Q: What does BLYP give for the (100) orthorhombic La2Ir2Ni surface (space group Immm, orthorhombic) (thickness t = 8.5 Å)?
A: The surface energy γ is 1.2 J/m^2.

Q: What does DFT (LDA) give for hexagonal Nb2Mo2AlC3 (space group P63/mmc, hexagonal)?
A: The DOS near EF (about ±0.4 eV) is 0.473 states/eV per atom.

Task: estimate the DFT (r2SCAN) result for the (0001) C40 tantalum digermanide surface (thickness t = 11.2 Å).
Answer: workfunction 4.4 eV

Q: What does mBEEF give for rhombohedral Ca4Ag3Ge (space group R-3m, rhombohedral)?
A: The DOS near EF (about ±0.4 eV) is 0.420 states/eV per atom.

Q: What does PET-OMat-S (machine-learned potential) give for the neutral Pt vacancy (V(Pt)) (next to 2 S and 4 Se) in a sheet of ordered PtS0.5Se1.5 (24-atom cell, chemical potentials of the pure elements)?
A: The formation energy E_f is 3.5 eV.

Q: What does HISS+SOC give for a (100) slab of Pd2Au6Al (around 14 Å in thickness, indices relative to the ordered structure's axes)?
A: The DOS near EF (about ±0.2 eV) is 0.261 states/eV per atom.

Q: What does DFT-PBEsol give for the (110) monoclinic Fe2Nb2O7 surface (space group C2/m, monoclinic) (thickness t = 10.0 Å)?
A: The CBM depth below vacuum is 4.4 eV.

Task: estimate the r2SCAN+D3(BJ)-ATM result for a neutral As-on-P antisite defect (As(P)) (site 2 of 2) in monoclinic Ga4NP2As (space group Pm, monoclinic) (32-atom supercell).
Answer: theoretical ε(lowest unoccupied) − ε(highest occupied) 0.000 eV

Q: What does HSEsol give for the (001) cubic WPd12 surface (space group Im-3, cubic) (thickness t = 11.0 Å)?
A: The theoretical electronic band gap is 0.0 eV.

Task: estimate the SevenNet-0 (machine-learned potential) result for monoclinic KFeCl3 (space group C2/m, monoclinic).
Answer: polycrystalline shear modulus in the Voigt-Reuss-Hill approximation 4.45 GPa, Young's modulus E in the Hill approximation 11.75 GPa, νH 0.320, longitudinal wave speed cL in a polycrystal 2.686 km/s, transverse acoustic velocity vT in polycrystalline form 1.382 km/s and θD from the mean sound velocity 150.5 K

Q: What does DFT (r2SCAN) give for a (10-11) slab of LaZn2As2 (thickness ≈ 10 Å, indices referred to the ordered cell, Ga substituted for the outermost Zn)?
A: The DOS near EF (about ±0.2 eV) is 0.258 states/eV per atom.

Q: What does PET-OMAD-S (machine-learned potential) give for orthorhombic SrLa2Ir6Si6 (space group Fmmm, orthorhombic)?
A: The formation enthalpy is -1.0 eV per atom.